Computed values

With HSE06+D3(BJ), we obtain for VTaCSe2 in P3m1 (+0.75% biaxial strain in the (11-20) plane) a near-Fermi-level density of states (DOS, window half-width ≈ 0.2 eV) of 0.158 states/eV per atom, a strain energy Es of 1.162 meV atom⁻¹ and a direction-averaged in-plane stress σip (positive for tension) of 1.605 GPa.
With HSE, we obtain for Al4Sn in I4/m a near-Fermi-level density of states (DOS, window half-width ≈ 0.2 eV) of 0.394 states/eV per atom.
Calculations on Ti2AgCu in P4mm (on the lattice of Hf2AgCu) with r2SCAN+SOC yield a near-Fermi-level density of states (DOS, window half-width ≈ 0.2 eV) of 0.662 states/eV per atom and a Fermi-surface average of vF of 3.336 10⁵ m/s.
With MS-PBEl, we obtain for ZrWS2Te2 in P3m1 (at 6 GPa) a near-Fermi-level density of states (DOS, window half-width ≈ 0.2 eV) of 0.420 states/eV per atom.
Calculations on PbSi4C in Imm2 (-3.6% uniaxial strain along [010], other dimensions held) with HISS yield a near-Fermi-level density of states (DOS, window half-width ≈ 0.2 eV) of 0.215 states/eV per atom and a uniaxial tensile stress (negative in compression) of -6.466 GPa.
Calculations on Al2Ni3In in R-3m with mBEEF yield a near-Fermi-level density of states (DOS, window half-width ≈ 0.2 eV) of 0.358 states/eV per atom.
With WC, we obtain for MgIn3 in I4/mmm (on the lattice of TiIn3) a near-Fermi-level density of states (DOS, window half-width ≈ 0.2 eV) of 0.369 states/eV per atom and a Fermi-surface average of vF of 13.52 10⁵ m/s.
With revTPSS, we obtain for Ru2Al3 in I4/mmm (-3% biaxial strain in the (110) plane) a near-Fermi-level density of states (DOS, window half-width ≈ 0.2 eV) of 0.253 states/eV per atom, a strain energy Es of 33.80 meV atom⁻¹ and a direction-averaged in-plane stress σip (positive for tension) of -14.30 GPa.
With HSE, we obtain for CaYTiPt2 in I-4m2 a near-Fermi-level density of states (DOS, window half-width ≈ 0.2 eV) of 0.688 states/eV per atom, a G_Hill of 23.39 GPa, a polycrystalline Young's modulus (Hill) of 64.92 GPa, an elastic modulus C11 of 118.7 GPa, an elastic modulus C12 of 86.91 GPa and an elastic modulus C13 of 82.03 GPa.
With GGA-PBEsol, we obtain for Pd5Hf in Cmmm (on the lattice of Pd5Zn) a near-Fermi-level density of states (DOS, window half-width ≈ 0.2 eV) of 0.457 states/eV per atom.
With MS2, we obtain for Ga2Al2BSb5 in R3m a near-Fermi-level density of states (DOS, window half-width ≈ 0.2 eV) of 0.031 states/eV per atom.
Calculations on TiMo3Ga2C2 in P3m1 with r2SCAN+SOC yield a near-Fermi-level density of states (DOS, window half-width ≈ 0.2 eV) of 0.421 states/eV per atom.
Calculations on BaZnCd3 in I4mm with HISS yield a near-Fermi-level density of states (DOS, window half-width ≈ 0.2 eV) of 0.596 states/eV per atom.
Calculations on SnGe5 in Imm2 with GGA-PBEsol yield a near-Fermi-level density of states (DOS, window half-width ≈ 0.2 eV) of 0.036 states/eV per atom.
With GGA-PBEsol, we obtain for CuNb5 in Cmmm a near-Fermi-level density of states (DOS, window half-width ≈ 0.2 eV) of 0.814 states/eV per atom, a G_Hill of 48.79 GPa, a polycrystalline Young's modulus (Hill) of 134.3 GPa, a Poisson's ratio (Voigt–Reuss–Hill average) of 0.376, a longitudinal acoustic velocity (polycrystalline average) of 5.302 km/s and a transverse sound velocity vt of the polycrystalline aggregate of 2.363 km/s.
Calculations on ZrIrCuZn in I-4m2 (on the lattice of ZrIrPtZn) with HSE12s+SOC yield a near-Fermi-level density of states (DOS, window half-width ≈ 0.2 eV) of 0.476 states/eV per atom and a Fermi-surface average of vF of 3.506 10⁵ m/s.
Calculations on V4GaSiC2 in P-6m2 with r2SCAN+SOC yield a near-Fermi-level density of states (DOS, window half-width ≈ 0.2 eV) of 0.487 states/eV per atom.
With HISS, we obtain for Sr2NiCuP2 in P-6m2 a near-Fermi-level density of states (DOS, window half-width ≈ 0.2 eV) of 0.176 states/eV per atom, a G_Hill of 43.48 GPa, a polycrystalline Young's modulus (Hill) of 110.1 GPa, an elastic modulus C11 of 149.8 GPa, an elastic modulus C12 of 71.59 GPa and an elastic modulus C13 of 36.44 GPa.
Calculations on ZrTa2MoSi2 in Cm with r2SCAN+SOC yield a near-Fermi-level density of states (DOS, window half-width ≈ 0.2 eV) of 0.535 states/eV per atom.
With SCAN, we obtain for Ge2Si2C in R3m (+1.2% biaxial strain in the (0001) plane) a near-Fermi-level density of states (DOS, window half-width ≈ 0.2 eV) of 0.099 states/eV per atom.
Calculations on Mg3TiRh4 in R-3m with SCAN yield a near-Fermi-level density of states (DOS, window half-width ≈ 0.2 eV) of 0.387 states/eV per atom.
With DFT-LDA, we obtain for Ta2MoVC4 in Pmm2 a near-Fermi-level density of states (DOS, window half-width ≈ 0.2 eV) of 0.757 states/eV per atom.
With PBEsol+SOC, we obtain for C40 tantalum digermanide (+1.5% shear strain between [0001] and [1-100]) a near-Fermi-level density of states (DOS, window half-width ≈ 0.2 eV) of 0.370 states/eV per atom.
With rSCAN, we obtain for RuPt3 in Pmmm (on the lattice of RuIr3) a near-Fermi-level density of states (DOS, window half-width ≈ 0.2 eV) of 1.183 states/eV per atom.